Calculated properties

Sc8Ti31RuN40 (P4/m), neutral N vacancy
functional: r²SCAN
net magnetic moment of the vacancy supercell relative to the pristine supercell: 0.00 Bohr magnetons

TiSn7O16(010) surface (Immm)
functional: r²SCAN
surface energy σ: 1.17 J/m^2

TlMg12Zn3Se16 (I-43m)
functional: r²SCAN
formation energy per atom: -1.25 eV/atom

NiCrTe4 (C2/m)
functional: r2SCAN+rVV10
magnetization M: 0.00 μB/atom

CsAg7Bi8F32(101) surface (Immm)
functional: r²SCAN
surface energy σ: 0.30 J/m^2

Ca2SnON2 (P-3m1)
functional: r2SCAN+rVV10
mass density: 5.11 g/cm^3
energy relative to the most stable decomposition products: 4 meV atom⁻¹
E_coh: 4.95 eV/atom

CdIn2SiP4 (I-4), tin atom occupying an indium lattice site
functional: r2SCAN, against HSE06's band edges
donor transition level of the dopant below the conduction-band minimum: 0.34 eV
depth of the defect's deepest level from the nearer band edge: 0.34 eV

delafossite AgFeO2(01-12) surface (R-3m), sites: 1
functional: the study of adsorption in the RPA (on RPBE's orbitals and r2SCAN's structures)
CO adsorption energy E_ads calculated within the random-phase approximation (RPA): -0.01 eV

La3CuO (Cmcm)
functional: r²SCAN
mass density: 6.77 g/cm^3
energy relative to the most stable decomposition products: 52 meV atom⁻¹
E_coh: 4.95 eV/atom
N(E_F): 0.83 per eV per atom

Na3Ca2Th3F18 (I-43m)
functional: r2SCAN+rVV10
mass density: 5.48 g/cm^3
energy relative to the most stable decomposition products: 52 meV atom⁻¹
E_coh: 5.66 eV/atom

BaRhSi (P213)
functional: r²SCAN
mass density: 6.09 g/cm^3
E_coh: 4.79 eV/atom
N(E_F): 0.78 per eV per atom

RbCuSi2 (Fd-3m)
functional: r²SCAN
magnetization M: 0.00 μB/atom